{"formula": "Pb3Sn2SSe4", "sg": "R3m", "case": "P substituting for Se (site 1 of 4), 25% P", "xc": "LDA", "calculated highest occupied to lowest unoccupied eigenvalue gap [eV]": 0.000}
{"formula": "In2PN", "sg": "P-4m2", "case": "neutral P vacancy, 32-atom cell", "xc": "HSEsol", "remark": "doubtful: the moment doesn't fit the electron count, so bands are partly filled on this k-mesh", "calculated highest occupied to lowest unoccupied eigenvalue gap [eV]": 0.000, "total magnetic moment per cell [μ_B]": 0.503, "largest local spin magnetic moment μ_spin [μ_B]": 0.032}
{"formula": "Ge2Si3", "sg": "Cm", "case": "neutral Si vacancy (site 3 of 6), 30-atom cell", "xc": "GFN1-xTB (tight binding)", "calculated highest occupied to lowest unoccupied eigenvalue gap [eV]": 0.000}
{"formula": "monoclinic Ga4InAs5", "sg": "Cm, monoclinic", "case": "substitutional Sb impurity at the As site (site 2 of 5), substitution level 1/15", "xc": "vdW-DF-cx", "calculated highest occupied to lowest unoccupied eigenvalue gap [eV]": 0.000}
{"formula": "monoclinic Sb2OTe2", "sg": "C2/m, monoclinic", "case": "neutral antisite Sb on the Te sublattice (site 2 of 2), 30 atoms/cell", "xc": "r²SCAN", "calculated highest occupied to lowest unoccupied eigenvalue gap [eV]": 0.000}
{"formula": "trigonal MoWS2Te2", "sg": "P3m1, trigonal", "case": "substitutional Nb impurity at the W site, substitution level 1/4", "xc": "vdW-DF-cx", "calculated highest occupied to lowest unoccupied eigenvalue gap [eV]": 0.000}
{"formula": "tetragonal SnHf2SiO8", "sg": "I-4m2, tetragonal", "case": "neutral Hf vacancy (8-fold site), 24 atoms/cell", "xc": "PBE0@PBE", "calculated highest occupied to lowest unoccupied eigenvalue gap [eV]": 3.781}
{"formula": "monoclinic Ge15Si", "sg": "Pm, monoclinic", "case": "substitutional P impurity at the Ge site (site 7 of 15), dopant: P, 6.67%", "xc": "GFN1-xTB (tight binding)", "calculated highest occupied to lowest unoccupied eigenvalue gap [eV]": 0.000}
{"formula": "monoclinic MnTi2Ca2O8", "sg": "C2/m, monoclinic", "case": "neutral O vacancy (next to 2 Ti), 26 atoms/cell", "xc": "HSE06", "calculated highest occupied to lowest unoccupied eigenvalue gap [eV]": 1.382, "total magnetic moment per cell [μ_B]": 4, "largest local spin magnetic moment μ_spin [μ_B]": 2.531}
{"formula": "orthorhombic Al2Ga5Sb7", "sg": "Imm2, orthorhombic", "case": "neutral Sb vacancy (site 4 of 4), 28 atoms/cell", "xc": "GGA-PBEsol", "calculated highest occupied to lowest unoccupied eigenvalue gap [eV]": 0.000}
{"formula": "triclinic In7P5As2", "sg": "P1, triclinic", "case": "neutral antisite In on the P sublattice (site 3 of 3), 28 atoms/cell", "xc": "r²SCAN", "calculated highest occupied to lowest unoccupied eigenvalue gap [eV]": 0.000}
{"formula": "hexagonal HfC", "sg": "P63mc, hexagonal", "xc": "HSE06", "calculated highest occupied to lowest unoccupied eigenvalue gap [eV]": 0.134}
{"formula": "trigonal AlGa4In3Se8", "sg": "P3m1, trigonal", "case": "substitutional Hg impurity at the Ga site (site 1 of 4), dopant: Hg, 25%", "xc": "LDA", "calculated highest occupied to lowest unoccupied eigenvalue gap [eV]": 0.000}
{"formula": "hexagonal MoWS4", "sg": "P-6m2, hexagonal", "case": "substitutional Fe impurity at the Mo site, doped at 1 in 4, biaxially strained by +2% in the (0001) plane", "xc": "PBE+D3(BJ)", "calculated highest occupied to lowest unoccupied eigenvalue gap [eV]": 0.000}
{"formula": "NiSi3P4", "sg": "Fmm2", "case": "As substituting for Si (site 2 of 2), under +0.75% of biaxial strain in the (110) plane, 1 in 12", "xc": "GGA-PBEsol", "calculated highest occupied to lowest unoccupied eigenvalue gap [eV]": 0.000}
{"formula": "WMoS3Se", "sg": "P3m1", "case": "N substituting for Se, 1 in 4", "xc": "PBE+D3(BJ)", "calculated highest occupied to lowest unoccupied eigenvalue gap [eV]": 0.000}
{"formula": "trigonal MoWSe2Te2", "sg": "P3m1, trigonal", "case": "substitutional Sb impurity at the Te site (site 2 of 4), dopant: Sb, 8.33%", "xc": "optB88-vdW", "calculated highest occupied to lowest unoccupied eigenvalue gap [eV]": 0.000}
{"formula": "cubic Cs2SiF6", "sg": "Fm-3m, cubic", "case": "substitutional Sb impurity at the Si site, substitution level 1/4", "xc": "GGA-PBE", "calculated highest occupied to lowest unoccupied eigenvalue gap [eV]": 0.600}
{"formula": "orthorhombic CdP2", "sg": "Pna21, orthorhombic", "case": "neutral Cd vacancy, 24 atoms/cell", "xc": "HSE06+D3(BJ)", "calculated highest occupied to lowest unoccupied eigenvalue gap [eV]": 0.000, "total magnetic moment per cell [μ_B]": 2, "largest local spin magnetic moment μ_spin [μ_B]": 0.257}
{"formula": "trigonal HgCdSSe", "sg": "P3m1, trigonal", "case": "substitutional Sb impurity at the Se site, substitution level 1/9", "xc": "HSEsol", "calculated highest occupied to lowest unoccupied eigenvalue gap [eV]": 0.186, "total magnetic moment per cell [μ_B]": 1.001, "largest local spin magnetic moment μ_spin [μ_B]": 0.185}
{"formula": "triclinic GaIn7AsSb7", "sg": "P1, triclinic", "xc": "GGA-PBE", "calculated highest occupied to lowest unoccupied eigenvalue gap [eV]": 0.024}
{"formula": "tetradymite-type Sb2SeTe2", "sg": "R-3m, rhombohedral", "case": "neutral antisite Te on the Se sublattice, biaxial ε∥ = +2% on (0001), 35 atoms/cell", "xc": "PBE+D3(BJ)", "calculated highest occupied to lowest unoccupied eigenvalue gap [eV]": 0.080}
{"formula": "tetragonal Sr2AsF", "sg": "P4/mmm, tetragonal", "case": "neutral As vacancy, -3% biaxial strain in the (001) plane of the ordered structure, 32-atom supercell", "xc": "GGA-PBE", "calculated highest occupied to lowest unoccupied eigenvalue gap [eV]": 0.000}
{"formula": "trigonal W2SSe3", "sg": "P3m1, trigonal", "case": "neutral W vacancy (next to 3 S and 3 Se), 24 atoms/cell", "xc": "HSEsol", "remark": "doubtful: the moment doesn't fit the electron count, so bands are partly filled on this k-mesh", "calculated highest occupied to lowest unoccupied eigenvalue gap [eV]": 0.000, "total magnetic moment per cell [μ_B]": 1.5, "largest local spin magnetic moment μ_spin [μ_B]": 0.139}
{"formula": "rhombohedral SnPbSeTe", "sg": "R3m, rhombohedral", "case": "substitutional I impurity at the Te site, substitution level 1/7", "xc": "GGA-PBEsol", "calculated highest occupied to lowest unoccupied eigenvalue gap [eV]": 0.000}
{"formula": "trigonal SnTiS3Se", "sg": "P3m1, trigonal", "xc": "r²SCAN", "calculated highest occupied to lowest unoccupied eigenvalue gap [eV]": 0.160}
{"formula": "SnSi3Ge4", "sg": "Cm", "case": "Ga substituting for Si (next to 3 Ge and 1 Si), 16.7% Ga", "xc": "GGA-PBE", "calculated highest occupied to lowest unoccupied eigenvalue gap [eV]": 0.000}
{"formula": "orthorhombic NaOH", "sg": "Pbcm, orthorhombic", "case": "neutral H vacancy, 24 atoms/cell", "xc": "PBE0@PBE", "calculated highest occupied to lowest unoccupied eigenvalue gap [eV]": 3.119, "total magnetic moment per cell [μ_B]": 1, "largest local spin magnetic moment μ_spin [μ_B]": 0.461}
{"formula": "tetragonal Ni2MgO4", "sg": "I41/a, tetragonal", "case": "substitutional Ag impurity at the Mg site, substitution level 1/4", "xc": "GGA-PBE", "calculated highest occupied to lowest unoccupied eigenvalue gap [eV]": 0.000}
{"formula": "monoclinic In3PAsSb", "sg": "Cm, monoclinic", "case": "substitutional S impurity at the Sb site, dopant: S, 16.7%", "xc": "r2SCAN+D3(BJ)", "calculated highest occupied to lowest unoccupied eigenvalue gap [eV]": 0.000}
{"formula": "C", "case": "substitutional Si in a sheet, substitution level 1/32", "xc": "HSE06", "calculated highest occupied to lowest unoccupied eigenvalue gap [eV]": 0.166}
{"formula": "trigonal Al4TeSeS2", "sg": "P3m1, trigonal", "case": "substitutional Zn impurity at the Al site (site 4 of 4), dopant: Zn, 25%", "xc": "GGA-PBEsol", "calculated highest occupied to lowest unoccupied eigenvalue gap [eV]": 0.000}